| formula | system | method | remark | result |
|---|---|---|---|---|
| hydroxylated α-Al2O3(0001) (15.3 bridging OH/nm²) | band of the Mo-O stretch of O bonded to Al and Mo (mixed with the bend of OH bonded to Mo; one mode per cell) at the reacting site after the step O-MoF5* + H2O → O-MoF4(OH)* + HF (earlier: MoF6 binds at O-H and loses F as HF), 1.4 nm² cell | r²SCAN+rVV10 | not checked against measurements; the product may have lower forms | surface-normal component of the infrared intensity per cell 150 km/mol |
| Si(100)-2×1 saturated with one NH2 and one H per dimer (NH2 groups aligned on one side of the row) | band of the symmetric N-H stretch of weakly hydrogen-bonded NH2 bonded to Si (one mode per cell) at the reacting site after the step N-H* + SiMe3(NMe2) → N-SiMe3* + HNMe2, 1.2 nm² cell | rev-vdW-DF2 | not checked against measurements; the product may have lower forms | surface-normal component of the infrared intensity per cell 3.6 km/mol |
| dried non-crystalline SiO2 with strained, surface-exposed Si and an areal density of 1.4 free OH per nm² | band of the rock of CH3 bonded to Si (mixed with the antisymmetric Si-C stretch of CH3 bonded to Si; the 3rd highest in wavenumber of 3 such; 3 modes per cell) at the reacting site after the step O-H* + SiMe3(NMe2) → O-SiMe3* + HNMe2, 1.5 nm² cell | r²SCAN+rVV10 | not checked against measurements; one small patch, and a learned potential made the glass; the product may have lower forms | surface-normal component of the infrared intensity per cell 2.0 km/mol |
| hydroxylated monoclinic HfO2(001), with 7.6 bridging OH per nm² | band of the Hf-Cl stretch of Cl bonded to two Hf (mixed with the skeletal bend at Hf bonded to Cl and six O; one mode per cell) at the reacting site after the step O-H* + HfCl4 → O-HfCl3* + HCl, 1.1 nm² cell | rev-vdW-DF2 | not checked against measurements; the product may have lower forms; less sure, as it couples to atoms that were held | surface-normal component of the infrared intensity per cell 8.5 km/mol |
| β-Si3N4(0001) (NH2: 6.0 nm⁻², NH: 6.0 nm⁻²) | band of the antisymmetric Mo-Cl stretch of Cl bonded to Mo (mixed with the skeletal bend at Mo bonded to four Cl and N; one mode per cell) at the reacting site before the step N-MoCl4* + NH3 → N-MoCl3(NH2)* + HCl (earlier: MoCl5 binds at N-H and loses Cl as HCl; one surface proton had also moved), 1.5 nm² cell | rev-vdW-DF2 | not checked against measurements; less sure, as it couples to atoms that were held | surface-normal component of the infrared intensity per cell 0.0 km/mol |
| bare AlN(10-10) | band of the Mo-O stretch of O bonded to Al and Mo (mixed with the Al-O stretch of O bonded to Al and Mo; one mode per cell) at the reacting site after the step MoO2Cl2 → MoO2Cl* + Cl*, 0.9 nm² cell | DFT-PBEsol | not checked against measurements; the product may have lower forms; rough, from few k-points | in-plane IR intensity per cell (x + y) 970 km/mol |
| otherwise H-covered Si0.25Ge0.75(001)-2×1 | band of the symmetric Si-H stretch of SiH3 bonded to Si (2 modes per cell) at the reacting site after the step Si2H6(g) → SiH3* + SiH3* (at the two atoms of one dimer (bare Si and bare Si)), 2.5 nm² cell | r²SCAN+rVV10 | not checked against measurements; this method's intensities are noisy on Si and Ge, and weak ones by twofold or more; the product may have lower forms | surface-normal component of the infrared intensity per cell 35 km/mol |
| otherwise H-terminated Ge(110) | band of the symmetric P-H stretch of PH2 bonded to Ge (one mode per cell) at the reacting site after the step PH3(g) → PH2* + H* (at two bonded surface atoms (bare Ge and bare Ge)), 1.4 nm² cell | r²SCAN+rVV10 | not checked against measurements; this method's intensities are noisy on Si and Ge, and weak ones by twofold or more; the product may have lower forms | surface-normal component of the infrared intensity per cell 0.6 km/mol |
| pristine Ru(0001) slab | band of the Ru-O stretch of O bonded to Mo and Ru (one mode per cell) at the reacting site after the step MoO2Cl2 → MoOCl2* + O*, 1.0 nm² cell | DFT-PBEsol | not checked against measurements; the product may have lower forms | surface-normal component of the infrared intensity per cell 3.9 km/mol |
| 4H-SiC(0001) with bilayer steps and hydrogen termination | band of the C-H stretch of CH bonded to three Si (one mode per cell) at the reacting site before the step H* + H* → H2(g) (at an atom of a step's edge and the lower terrace's nearest (C-H and Si-H); with very narrow terraces), 2.6 nm² cell | DFT-PBEsol | not checked against measurements | surface-normal component of the infrared intensity per cell 0.0 km/mol |
| zinc-blende ZnS(110) with 1 ML of H2S (one per surface Zn), one-third dissociated into SH and H | band of the torsion of SH bonded to Zn (mixed with the torsion of SH2 bonded to Zn; the lower in wavenumber of 2 such; one mode per cell), 1.2 nm² cell | DFT-PBEsol | not checked against measurements; rough, from few k-points | in-plane IR intensity per cell (x + y) 39 km/mol |